{"formula": "ordered CuGa0.5Al0.5O2", "sg": "P-3m1", "xc": "GGA-PBEsol", "bulk modulus [GPa]": 174}
{"formula": "ordered Na0.5Li0.5Cl", "sg": "P4/mmm", "xc": "PET-OMat-S (machine-learned potential)", "bulk modulus [GPa]": 27}
{"formula": "bct Sn", "sg": "I4/mmm", "experimental value": "bulk modulus = 56.65 GPa (body-centered tetragonal, high-pressure phase, extrapolated to zero pressure, diamond anvil XRD)", "xc": "GGA-PBE", "bulk modulus [GPa]": 47}
{"formula": "ordered Sc2IrIn0.5Al0.5", "sg": "Pmmm", "xc": "PET-OMat-S (machine-learned potential)", "bulk modulus [GPa]": 99}